Computed values

compound; case; theory; Co-C distance (bond that the reaction breaks) [Å]; Co-C Mayer bond order (bond that the reaction breaks); Al-C distance (bond that the reaction breaks) [Å]; Al-C Mayer bond order (bond that the reaction breaks); Co-C distance (bond that the reaction forms) [Å]; Co-C Mayer bond order (bond that the reaction forms)
an intermediate of the gas-phase ligand exchange CoCp2 + Al(CH3)3 → Co(CH3)Cp + Al(CH3)2Cp; doublet, with both the old and the new bonds; ωB97X-D3(BJ); 2.21; 0.97; 2.13; 0.53; 2.05; 0.67